DFT results

r²SCAN+rVV10 predicts that MoS2 in P63/mmc (2H polytype, in tension along [10-10], other stresses relaxed) has a transverse strain ε⊥ orthogonal to [-12-10] and the load under an applied tensile strain of 1% of -0.1 %, a transverse strain ε⊥ orthogonal to [-12-10] and the load under an applied tensile strain of 2.5% of -0.4 %, a transverse strain ε⊥ orthogonal to [-12-10] and the load under an applied tensile strain of 5% of -0.9 %, a transverse strain ε⊥ orthogonal to [-12-10] and the load under an applied tensile strain of 7.5% of -1.4 %, a transverse strain ε⊥ orthogonal to [-12-10] and the load under an applied tensile strain of 10% of -1.8 % and a transverse strain ε⊥ orthogonal to [-12-10] and the load under an applied tensile strain of 12.5% of -2.1 %.